DFT results

La<sub>36</sub>NbW<sub>5</sub>O<sub>72</sub> (P-1)
functional: GGA-PBEsol
computed band gap: 0.00 eV